Task: estimate the B3LYP-D4/C-PCM with no outer waters result for [In(NH₃)₃(H₂O)₃]³⁺ dissolved in water (octahedral, singlet).
Answer: r(O–H) for the most positive H 0.973 Å, ZPE 495.6 kJ/mol and coordination number of In 6

Q: What does B3LYP-D4/C-PCM with no outer waters give for Ga(C₄H₅NO₂)(OH)(H₂O)₄²⁺ (aq) (octahedral, singlet, ligand bound by 1 carbonyl O, protonated at amide N; ligand, in any protonation state: succinimidate)?
A: The r(O–H) for the most positive H is 0.973 Å, the ZPE is 542.8 kJ/mol and the coordination number of Ga is 6.